orthorhombic Cu₂InBSe₄ [#42] | revTPSS (remark: doubtful: it includes the strain energy of another functional's geometry) | total energy with respect to the I4̄-ordered phase -5.469 meV per atom
trigonal Ti₅NbC₃ [#157] | DFT (r2SCAN) | electronic DOS in a window of about ±0.2 eV centered on the Fermi energy 0.788 states/eV per atom
NiAu2CuSn4 [C2/m] | DFT-PBEsol | ΔHf -0.22 eV/atom
Co3PdNi2 [P2/m] | DFT (r2SCAN) | aggregate compressional wave velocity VP 5.566 km/s | polycrystalline shear wave velocity 2.634 km/s | elastic Debye temperature θD 390.6 K
tetragonal Ta₃PdAu₂ [#123] | MACE-MPA-0 (machine-learned potential) (remark: without LO-TO splitting) | top zone-centre optical mode 154 cm-1
orthorhombic ordered CrSeCl₀.₅I₀.₅ [#25], under biaxial strain of +2% in the (001) plane | HSE12s | calculated energy band gap 1.13 eV
orthorhombic HfSi₃C₄ [#38], Imm2 configuration, 42% heteroatomic pairs | GW (G₀W₀@r²SCAN) | calculated energy band gap 1.66 eV
orthorhombic Ga₄Al₃Sb₃As₄ [#44] | hybrid DFT (HSE06) | calculated minimum vertical band gap 1.035 eV